Computed values

We ran DFT (PBE) on Sr2RuSnO6 in I4/m, #87 (under an applied pressure of 5 GPa) and found that its magnetic moment per atom is 0.2 μ_B/atom.
When Ga3AlN4 in Cm (+1.2% uniaxial strain along [001]) is calculated with DFT (PBEsol), the unit-cell parameter a is 11.66 Å, the unit cell dimension b is 3.153 Å, the unit cell dimension c is 5.542 Å, the density is 5.412 g/cm^3, the average nearest-neighbor distance is 1.924 Å and the shortest bond length from N to its first coordination sphere is 1.906 Å.
When ZrC (Fm-3m) is measured, the zone-centre TO phonon is 13 THz (zone-centre optical mode, TO and LO not distinguished). When rock-salt ZrC in Fm-3m, #225 is calculated with DFT (PBEsol) (remark: without LO-TO splitting), the ω_max(Γ) is 440 cm⁻¹.
When Cd10SSe8Te in Cm is calculated with PET-MAD-S 1.6 (machine-learned potential), the bulk modulus K is 47 GPa.
We ran PBE+D3(BJ) on Se in P3121, #152 ((0001) in-plane biaxial strain of +4.5%, no out-of-plane cell relaxation) and found that its average nearest-neighbor distance is 2.429 Å, its shortest bond length from Se to its first coordination sphere is 2.429 Å and its longest Se bond length in the first coordination shell is 2.429 Å.
We ran HSE06@PBE on TaNbO5 in C2/m, #12 (uniaxial strain ε = -1.2% along [010]) and found that its calculated bandgap is 3.9 eV.
We ran DFT (PBE) on Pb4Sn2Nb2O13 in Imm2, #44 (remark: doubtful: it includes the strain energy of another functional's geometry) and found that its ΔE_f is -1.8 eV atom⁻¹.
We ran SevenNet-l3i5 (machine-learned potential) on PtCoSi2 in P21/m, #11 and found that its average volume per atom is 13 Å^3/atom.
When an ultrathin sheet of WReS3Se (-1.5% in-plane uniaxial strain perpendicular to the shortest lattice vector) is calculated with DFT (PBE), the in-plane strain perpendicular to the loading direction is 0.446 %.
When VSnTe4 in P2/m, #10 is calculated with rVV10 (remark: not the ground state), the mean Sn-site bond distance (CN = 6) is 3.056 Å.
We ran DFT (PBE) on NaTlZn2H6 in P4/mmm, #123 (under an applied pressure of 5 GPa) and found that its density of states within about 0.2 eV of the Fermi energy is 0.071 states/eV per atom.
We ran Tersoff (force field) on GeSi3 in P-4m2, #115 (-3% equibiaxial strain in (100)) and found that its lowest zone-center optical phonon frequency (negative if imaginary) is 202.2 cm⁻¹.